Computed values

splitting of chemisorbed SiH2I into adsorbed SiHI and a hydrogen adatom on Si-terminated WSi2(112) with the tetragonal structure by harmonic transition-state theory on optB88-vdW//rev-vdW-DF2 (remark: the same calculation in rev-vdW-DF2 missed its lab check on barriers) => log10 of the rate constant of the forward reaction in s⁻¹ at 200 °C 6.9, log10 of the rate constant of the forward reaction in s⁻¹ at 300 °C 7.8, log10 of the rate constant of the forward reaction in s⁻¹ at 400 °C 8.4, log10 of the site-normalized backward rate constant in s⁻¹ at unit coverages, 300 °C 5.0
surface decomposition of AlH(CH3)I* to AlH(CH3)* + I* on the Al termination of θ-CuAl2(001) by harmonic transition-state theory on optB88-vdW//rev-vdW-DF2 (remark: the same calculation in rev-vdW-DF2 missed its lab check on barriers; an earlier saddle may be higher) => log10 of the rate constant of the forward reaction in s⁻¹ at 200 °C 11.6, log10 of the rate constant of the forward reaction in s⁻¹ at 300 °C 11.7, log10 of the rate constant of the forward reaction in s⁻¹ at 400 °C 11.8, log10 of the site-normalized backward rate constant in s⁻¹ at unit coverages, 300 °C 12.0, log10 of the reactive sticking coefficient at 300 °C 0.0
reaction CHC* + O* → C2* + OH* on the Mo(110) surface by harmonic transition-state theory on RPBE//rev-vdW-DF2 => log10 of the forward rate constant in s⁻¹ at 200 °C, per site at unit coverages -4.5, log10 of the forward rate constant in s⁻¹ at 300 °C, per site at unit coverages -1.4, log10 of the forward rate constant in s⁻¹ at 400 °C, per site at unit coverages 0.8, log10 of the site-normalized backward rate constant in s⁻¹ at unit coverages, 300 °C 7.4
decomposition of adsorbed CH2C(C)CHC to adsorbed CH2CCHC and adsorbed atomic carbon on the Ru(0001) surface by harmonic transition-state theory on r²SCAN+rVV10//rev-vdW-DF2 (remark: the same calculation in rev-vdW-DF2 missed its lab check on barriers) => log10 of the rate constant of the forward reaction in s⁻¹ at 200 °C -2.5, log10 of the rate constant of the forward reaction in s⁻¹ at 300 °C 0.3, log10 of the rate constant of the forward reaction in s⁻¹ at 400 °C 2.3, log10 of the site-normalized backward rate constant in s⁻¹ at unit coverages, 300 °C 0.1
reaction H2* → 2 H* on Ni-terminated δ-Ni2Si(100) (axes b < a < c) by harmonic transition-state theory on rev-vdW-DF2 (remark: this method missed its lab check on barriers) => log10 of the rate constant of the forward reaction in s⁻¹ at 200 °C 9.3, log10 of the rate constant of the forward reaction in s⁻¹ at 300 °C 10.0, log10 of the rate constant of the forward reaction in s⁻¹ at 400 °C 10.5, log10 of the site-normalized backward rate constant in s⁻¹ at unit coverages, 300 °C 10.1, log10 of the reactive sticking coefficient at 300 °C -0.3
the reaction Ru(acac)3* → Ru(acac)2* + acac* on Ru/Si-terminated CsCl-type RuSi(110), acac: acetylacetonate by harmonic transition-state theory on rev-vdW-DF2 (remark: this method missed its lab check on barriers; DFT didn't follow the whole path) => log10 of the rate constant of the forward reaction in s⁻¹ at 200 °C 8.8, log10 of the rate constant of the forward reaction in s⁻¹ at 300 °C 9.7, log10 of the rate constant of the forward reaction in s⁻¹ at 400 °C 10.3, log10 of the site-normalized backward rate constant in s⁻¹ at unit coverages, 300 °C -4.6, log10 of the reactive sticking coefficient at 300 °C -2.6
the reaction CH3N(C)CH2CH2N(CH2)CH3* → CH3N(C)CH2CH2N(CH)CH3* + H* on Al/Co-terminated CoAl(110) by harmonic transition-state theory on rev-vdW-DF2 (remark: this method missed its lab check on barriers) => log10 of the rate constant of the forward reaction in s⁻¹ at 200 °C 11.7, log10 of the rate constant of the forward reaction in s⁻¹ at 300 °C 12.0, log10 of the rate constant of the forward reaction in s⁻¹ at 400 °C 12.2, log10 of the site-normalized backward rate constant in s⁻¹ at unit coverages, 300 °C 7.3
the reaction SiO* → O* + Si* on Rh(111) by harmonic transition-state theory on r²SCAN+rVV10//rev-vdW-DF2 (remark: the same calculation in rev-vdW-DF2 missed its lab check on barriers; the slab's lower magnetic state isn't used) => log10 of the rate constant of the forward reaction in s⁻¹ at 200 °C 0.5, log10 of the rate constant of the forward reaction in s⁻¹ at 300 °C 2.5, log10 of the rate constant of the forward reaction in s⁻¹ at 400 °C 4.0, log10 of the site-normalized backward rate constant in s⁻¹ at unit coverages, 300 °C 5.8, log10 of the reactive sticking coefficient at 300 °C 0.0
elementary step AlHI* + * → AlH* + I* on Al3Ta(110) with Al termination by harmonic transition-state theory on rev-vdW-DF2 (remark: this method missed its lab check on barriers) => log10 of the rate constant of the forward reaction in s⁻¹ at 200 °C 8.7, log10 of the rate constant of the forward reaction in s⁻¹ at 300 °C 9.4, log10 of the rate constant of the forward reaction in s⁻¹ at 400 °C 9.8, log10 of the site-normalized backward rate constant in s⁻¹ at unit coverages, 300 °C 11.8
dissociation of adsorbed HCO into adsorbed CO and H on Ni/Si-terminated NiSi(010) (b < a < c setting) by harmonic transition-state theory on RPBE//rev-vdW-DF2 => log10 of the rate constant of the forward reaction in s⁻¹ at 200 °C 1.4, log10 of the rate constant of the forward reaction in s⁻¹ at 300 °C 3.5, log10 of the rate constant of the forward reaction in s⁻¹ at 400 °C 5.0, log10 of the site-normalized backward rate constant in s⁻¹ at unit coverages, 300 °C 2.2
reaction Ni(acac)* → Ni* + acac* on Si-terminated NiSi2(111), acac: acetylacetonate by harmonic transition-state theory on r²SCAN+rVV10//rev-vdW-DF2 (remark: the same calculation in rev-vdW-DF2 missed its lab check on barriers; the barrier may be far too high, as the path may not begin at the reactant's lowest pose; an earlier saddle may be higher) => log10 of the rate constant of the forward reaction in s⁻¹ at 200 °C 5.9, log10 of the rate constant of the forward reaction in s⁻¹ at 300 °C 7.4, log10 of the rate constant of the forward reaction in s⁻¹ at 400 °C 8.5, log10 of the site-normalized backward rate constant in s⁻¹ at unit coverages, 300 °C 7.4
CH3O_ad → HCHO_ad + H_ad on RhSi(011) (MnP-type, Si-terminated, axes b < a < c) by harmonic transition-state theory on rev-vdW-DF2 (remark: this method missed its lab check on barriers) => log10 of the rate constant of the forward reaction in s⁻¹ at 200 °C 0.4, log10 of the rate constant of the forward reaction in s⁻¹ at 300 °C 2.4, log10 of the rate constant of the forward reaction in s⁻¹ at 400 °C 3.8, log10 of the site-normalized backward rate constant in s⁻¹ at unit coverages, 300 °C 8.1
step Ta(CH3)3Cl2* + Si* → Ta(CH3)3Cl* + SiCl* on TaSi2(10-12) with Si termination by harmonic transition-state theory on optB88-vdW//rev-vdW-DF2 (remark: the same calculation in rev-vdW-DF2 missed its lab check on barriers; a lower path, on which other bonds change too, may exist) => log10 of the forward rate constant in s⁻¹ at 200 °C, per site at unit coverages -2.0, log10 of the forward rate constant in s⁻¹ at 300 °C, per site at unit coverages 0.6, log10 of the forward rate constant in s⁻¹ at 400 °C, per site at unit coverages 2.5, log10 of the site-normalized backward rate constant in s⁻¹ at unit coverages, 300 °C -1.8
the reaction C2H4* → 2 CH2* on Si/Ti-terminated C54-TiSi2(131) (axes a < b < c) by harmonic transition-state theory on RPBE//rev-vdW-DF2 => log10 of the rate constant of the forward reaction in s⁻¹ at 200 °C -1.8, log10 of the rate constant of the forward reaction in s⁻¹ at 300 °C 0.9, log10 of the rate constant of the forward reaction in s⁻¹ at 400 °C 2.8, log10 of the site-normalized backward rate constant in s⁻¹ at unit coverages, 300 °C -1.5, log10 of the reactive sticking coefficient at 300 °C -11.2
reaction Al(iPr-amd)(CH3)2* → Al(iPr-amd)(CH3)* + CH3* on Al/Ni-terminated NiAl(110), iPr-amd: N,N'-diisopropylacetamidinate by harmonic transition-state theory on rev-vdW-DF2 (remark: this method missed its lab check on barriers) => log10 of the rate constant of the forward reaction in s⁻¹ at 200 °C 9.3, log10 of the rate constant of the forward reaction in s⁻¹ at 300 °C 9.4, log10 of the rate constant of the forward reaction in s⁻¹ at 400 °C 9.5, log10 of the site-normalized backward rate constant in s⁻¹ at unit coverages, 300 °C 8.1, log10 of the reactive sticking coefficient at 300 °C -2.2
reaction Ta(N(CH3)2)4N* → Ta(N(CH3)2)3N* + N(CH3)2* on N-terminated ε-TaN(10-11) by harmonic transition-state theory on r²SCAN+rVV10//rev-vdW-DF2 (remark: the same calculation in rev-vdW-DF2 missed its lab check on barriers; no saddle, as the path falls straight to the products) => log10 of the rate constant of the forward reaction in s⁻¹ at 200 °C 12.7, log10 of the rate constant of the forward reaction in s⁻¹ at 300 °C 12.9, log10 of the rate constant of the forward reaction in s⁻¹ at 400 °C 12.9, log10 of the site-normalized backward rate constant in s⁻¹ at unit coverages, 300 °C -5.5
reaction Mo(N(CH3)2)N* → Mo(N(CH3)2)* + N* on Mo/N-terminated β-Mo2N(001) by harmonic transition-state theory on RPBE//rev-vdW-DF2 => log10 of the rate constant of the forward reaction in s⁻¹ at 200 °C -2.0, log10 of the rate constant of the forward reaction in s⁻¹ at 300 °C 0.6, log10 of the rate constant of the forward reaction in s⁻¹ at 400 °C 2.4, log10 of the site-normalized backward rate constant in s⁻¹ at unit coverages, 300 °C 6.0
reaction Ir(MeCp)(cod)* + O* → Ir(cyclo[CCH2CH2CHCHCH2CH2CH])(MeCp)* + OH* on Ir(111), cod: 1,5-cyclooctadiene by harmonic transition-state theory on r²SCAN+rVV10//rev-vdW-DF2 (remark: the same calculation in rev-vdW-DF2 missed its lab check on barriers; a lower path, on which other bonds change too, may exist) => log10 of the forward rate constant in s⁻¹ at 200 °C, per site at unit coverages 2.1, log10 of the forward rate constant in s⁻¹ at 300 °C, per site at unit coverages 4.1, log10 of the forward rate constant in s⁻¹ at 400 °C, per site at unit coverages 5.5, log10 of the site-normalized backward rate constant in s⁻¹ at unit coverages, 300 °C -17.9
Al(C2H5)3F(ads) → Al(C2H5)2F(ads) + C2H5(ads) on γ-TiAl(110) with Al termination by harmonic transition-state theory on rev-vdW-DF2 (remark: this method missed its lab check on barriers) => log10 of the rate constant of the forward reaction in s⁻¹ at 200 °C 4.7, log10 of the rate constant of the forward reaction in s⁻¹ at 300 °C 5.9, log10 of the rate constant of the forward reaction in s⁻¹ at 400 °C 6.8, log10 of the site-normalized backward rate constant in s⁻¹ at unit coverages, 300 °C 3.8
elementary step RuH(PF3)* + * → Ru(PF3)* + H* on RuAl(100) with Al termination by harmonic transition-state theory on rev-vdW-DF2 (remark: this method missed its lab check on barriers) => log10 of the rate constant of the forward reaction in s⁻¹ at 200 °C 4.9, log10 of the rate constant of the forward reaction in s⁻¹ at 300 °C 6.2, log10 of the rate constant of the forward reaction in s⁻¹ at 400 °C 7.2, log10 of the site-normalized backward rate constant in s⁻¹ at unit coverages, 300 °C 10.3
H loss from (CH3)3CN* to give CH3C(CH2)(CH3)N* and H* on the Si-terminated (10-11) facet of hexagonal-phase MoSi2 by harmonic transition-state theory on rev-vdW-DF2 (remark: this method missed its lab check on barriers; the surface itself rearranges) => log10 of the rate constant of the forward reaction in s⁻¹ at 200 °C -4.4, log10 of the rate constant of the forward reaction in s⁻¹ at 300 °C -1.4, log10 of the rate constant of the forward reaction in s⁻¹ at 400 °C 0.6, log10 of the site-normalized backward rate constant in s⁻¹ at unit coverages, 300 °C 0.2
TiSi(210) surface reaction SiBr3Cl* → SiBr2Cl* + Br* (Si-terminated slab, cell edges b < c < a) by harmonic transition-state theory on RPBE//rev-vdW-DF2 (remark: the saddle is mainly another motion than the bond's breaking; the reactant is unbound in this method, so this means little) => log10 of the rate constant of the forward reaction in s⁻¹ at 200 °C 9.6, log10 of the rate constant of the forward reaction in s⁻¹ at 300 °C 10.1, log10 of the rate constant of the forward reaction in s⁻¹ at 400 °C 10.4
reaction Ti(CH3CH(CH3)O)2(NH3)* → Ti(CH3CH(CH3)OH)(CH3CH(CH3)O)(NH2)* on N/Ti-terminated TiN(100) by harmonic transition-state theory on RPBE//rev-vdW-DF2 => log10 of the rate constant of the forward reaction in s⁻¹ at 200 °C 3.0, log10 of the rate constant of the forward reaction in s⁻¹ at 300 °C 4.6, log10 of the rate constant of the forward reaction in s⁻¹ at 400 °C 5.7, log10 of the reverse rate constant in s⁻¹ at 300 °C 11.1
CF2C(O)CC(CF3)O(a) → CF3C(O)CC(CF)O(a) + F(a) on the Cu(111) facet by harmonic transition-state theory on RPBE//rev-vdW-DF2 => log10 of the rate constant of the forward reaction in s⁻¹ at 200 °C 3.8, log10 of the rate constant of the forward reaction in s⁻¹ at 300 °C 5.4, log10 of the rate constant of the forward reaction in s⁻¹ at 400 °C 6.6, log10 of the site-normalized backward rate constant in s⁻¹ at unit coverages, 300 °C 6.4